NaLi2BrI2 (I4/mmm) / DFT-PBEsol (remark: doubtful: the cell and its end members may not have kept one structure) / mixing enthalpy with respect to I4/mmm Na3BrI2 and I4/mmm Li3BrI2 4.658 meV atom⁻¹
NaLi5Br2I4 (Cmmm) / r²SCAN+D3(BJ) (remark: doubtful: it includes the strain energy of another functional's geometry) / mixing enthalpy with respect to I4/mmm Na3BrI2 and I4/mmm Li3BrI2 2.866 meV atom⁻¹